According to DFT-r2SCAN, Mg4HfPt15 [P4/mmm] has a Hf 5d electron count per atom (filled states) of 3.0, an occupied Hf 5d band center relative to the Fermi level of -3.80 eV, a Pt 5d electron count per atom (filled states) of 9.0 and an occupied Pt 5d band center relative to the Fermi level of -3.36 eV. According to r²SCAN+rVV10, RbK3Cu2As2 [Pm] has an As 4s electron count per atom (filled states) of 1.7, a DOS-weighted average of E − E_VBM over occupied As 4s states of -9.82 eV, an As 4p electron count per atom (filled states) of 4.6 and a DOS-weighted average of E − E_VBM over occupied As 4p states of -1.56 eV. At the DFT-r2SCAN level, NaAc2OsO6 [P2_1/c] shows an Ac 6d electron count per atom (filled states) of 1.0, a DOS-weighted average of E − E_VBM over occupied Ac 6d states of -3.82 eV, an Ac 5f electron count per atom (filled states) of 0.4, a DOS-weighted average of E − E_VBM over occupied Ac 5f states of -3.34 eV, an Os 5d electron count per atom (filled states) of 5.2 and a DOS-weighted average of E − E_VBM over occupied Os 5d states of -4.30 eV. According to DFT-r2SCAN, SnMoO4 [I4_1md] has an O 2p electron count per atom (filled states) of 5.0 and an occupied O 2p band center relative to the Fermi level of -5.00 eV. According to r²SCAN+rVV10, La4GaTe2Se [P2/m] has a Se 4p electron count per atom (filled states) of 4.5 and an occupied Se 4p band center relative to the Fermi level of -4.18 eV. According to DFT-r2SCAN, rock-salt SnS has a Sn 5s electron count per atom (filled states) of 1.9, an occupied Sn 5s band center relative to the Fermi level of -6.33 eV, a Sn 5p electron count per atom (filled states) of 1.6, a S 3p electron count per atom (filled states) of 4.6 and an occupied S 3p band center relative to the Fermi level of -3.98 eV. According to r²SCAN+rVV10, C7H12N4O3S [P2_1] has a C 2p electron count per atom (filled states) of 2.7, a DOS-weighted average of E − E_VBM over occupied C 2p states of -5.25 eV, a H 1s electron count per atom (filled states) of 0.5, a DOS-weighted average of E − E_VBM over occupied H 1s states of -7.20 eV, an O 2p electron count per atom (filled states) of 4.9 and a DOS-weighted average of E − E_VBM over occupied O 2p states of -4.21 eV. According to DFT-r2SCAN, CsMgPdF6 [Imma] has a Cs 5p electron count per atom (filled states) of 6.0, a DOS-weighted average of E − E_VBM over occupied Cs 5p states of -6.81 eV, a Pd 4d electron count per atom (filled states) of 7.9, a DOS-weighted average of E − E_VBM over occupied Pd 4d states of -3.19 eV, a F 2p electron count per atom (filled states) of 5.7 and a DOS-weighted average of E − E_VBM over occupied F 2p states of -3.99 eV. According to DFT-r2SCAN, Mg6Cu2In [Immm] has a Cu 3d electron count per atom (filled states) of 9.9, an occupied Cu 3d band center relative to the Fermi level of -3.38 eV, an In 5s electron count per atom (filled states) of 1.7, an occupied In 5s band center relative to the Fermi level of -5.96 eV, an In 5p electron count per atom (filled states) of 3.7 and an occupied In 5p band center relative to the Fermi level of -2.70 eV. According to DFT-r2SCAN, LiVOsSi [F-43m] has a V 3d electron count per atom (filled states) of 4.0, a DOS-weighted average of E − E_VBM over occupied V 3d states of -1.88 eV, an Os 5d electron count per atom (filled states) of 7.2, a DOS-weighted average of E − E_VBM over occupied Os 5d states of -3.02 eV, a Si 3p electron count per atom (filled states) of 3.2 and a DOS-weighted average of E − E_VBM over occupied Si 3p states of -3.87 eV. According to DFT-r2SCAN, Sb2O3(TeO3)2 [P2_1/c] has a Sb 5s electron count per atom (filled states) of 0.6, a DOS-weighted average of E − E_VBM over occupied Sb 5s states of -8.40 eV, a Sb 5p electron count per atom (filled states) of 1.1, a DOS-weighted average of E − E_VBM over occupied Sb 5p states of -4.96 eV, a Te 5s electron count per atom (filled states) of 1.4 and a DOS-weighted average of E − E_VBM over occupied Te 5s states of -7.86 eV. At the r²SCAN+U+rVV10 level, NaCaMnBr6 [P312] shows a Mn 3d electron count per atom (filled states) of 5.1, an occupied Mn 3d band center relative to the Fermi level of -3.84 eV, a Br 4p electron count per atom (filled states) of 5.6 and an occupied Br 4p band center relative to the Fermi level of -1.71 eV. At the r²SCAN+U level, Fe2(SeO3)3 [P6_3/m] shows a Fe 3d electron count per atom (filled states) of 5.6, a DOS-weighted average of E − E_VBM over occupied Fe 3d states of -5.62 eV, a Se 4p electron count per atom (filled states) of 2.1, a DOS-weighted average of E − E_VBM over occupied Se 4p states of -4.75 eV, an O 2p electron count per atom (filled states) of 5.0 and a DOS-weighted average of E − E_VBM over occupied O 2p states of -2.71 eV. According to r²SCAN+rVV10, C7H7ClN2O3 [C2/c] has a N 2p electron count per atom (filled states) of 2.6, a DOS-weighted average of E − E_VBM over occupied N 2p states of -7.15 eV, a Cl 3p electron count per atom (filled states) of 5.7 and a DOS-weighted average of E − E_VBM over occupied Cl 3p states of -0.35 eV. At the DFT-r2SCAN level, YHfCu4 [P4/mmm] shows an Y 4d electron count per atom (filled states) of 2.4, an occupied Y 4d band center relative to the Fermi level of -2.34 eV, a Hf 5d electron count per atom (filled states) of 3.3, an occupied Hf 5d band center relative to the Fermi level of -2.78 eV, a Cu 3d electron count per atom (filled states) of 9.7 and an occupied Cu 3d band center relative to the Fermi level of -3.46 eV. According to r²SCAN+rVV10, zircosulfate (Zr(SO4)2·4H2O) has an O 2p electron count per atom (filled states) of 4.9 and a DOS-weighted average of E − E_VBM over occupied O 2p states of -3.25 eV.